gaseous GaH2(SMe), name: dihydrido(methanethiolato)gallium
functional: G0W0@ωB97X-D3(BJ)//ωB97X-D3(BJ)
remark: not checked against measurements
electron binding energy of occupied level 2, numbered downward from the highest with degenerate levels taken together: 10.3 eV
electron binding energy of occupied level 3, numbered downward from the highest with degenerate levels taken together: 11.4 eV
electron binding energy of occupied level 4, numbered downward from the highest with degenerate levels taken together: 12.8 eV
electron binding energy of occupied level 5, numbered downward from the highest with degenerate levels taken together: 14.7 eV
electron binding energy of occupied level 6, numbered downward from the highest with degenerate levels taken together: 15.0 eV
electron binding energy of occupied level 7, numbered downward from the highest with degenerate levels taken together: 15.7 eV

gaseous Ga(vinyl)3, name: trivinylgallium
functional: G0W0@ωB97X-D3(BJ)//ωB97X-D3(BJ)
remark: not checked against measurements
electron binding energy of occupied level 2, numbered downward from the highest with degenerate levels taken together: 10.1 eV
electron binding energy of occupied level 3, numbered downward from the highest with degenerate levels taken together: 10.6 eV
electron binding energy of occupied level 4, numbered downward from the highest with degenerate levels taken together: 12.9 eV
electron binding energy of occupied level 5, numbered downward from the highest with degenerate levels taken together: 13.7 eV
electron binding energy of occupied level 6, numbered downward from the highest with degenerate levels taken together: 14.4 eV
electron binding energy of occupied level 7, numbered downward from the highest with degenerate levels taken together: 15.6 eV

gaseous SnMe(SiH3), name: methyl(silyl)tin
functional: G0W0@ωB97X-D3(BJ)//ωB97X-D3(BJ)
remark: not checked against measurements
electron binding energy of occupied level 2, numbered downward from the highest with degenerate levels taken together: 9.6 eV
electron binding energy of occupied level 3, numbered downward from the highest with degenerate levels taken together: 12.2 eV
electron binding energy of occupied level 4, numbered downward from the highest with degenerate levels taken together: 14.0 eV
electron binding energy of occupied level 5, numbered downward from the highest with degenerate levels taken together: 14.4 eV
electron binding energy of occupied level 6, numbered downward from the highest with degenerate levels taken together: 17.6 eV
electron binding energy of occupied level 7, numbered downward from the highest with degenerate levels taken together: 22.1 eV

gaseous AlCl3(SMe2), name: trichloro(dimethyl sulfide)aluminium
functional: G0W0@ωB97X-D3(BJ)//ωB97X-D3(BJ)
remark: not checked against measurements
electron binding energy of occupied level 2, numbered downward from the highest with degenerate levels taken together: 11.1 eV
electron binding energy of occupied level 3, numbered downward from the highest with degenerate levels taken together: 11.5 eV
electron binding energy of occupied level 4, numbered downward from the highest with degenerate levels taken together: 11.8 eV
electron binding energy of occupied level 5, numbered downward from the highest with degenerate levels taken together: 12.1 eV
electron binding energy of occupied level 6, numbered downward from the highest with degenerate levels taken together: 13.0 eV
electron binding energy of occupied level 7, numbered downward from the highest with degenerate levels taken together: 13.5 eV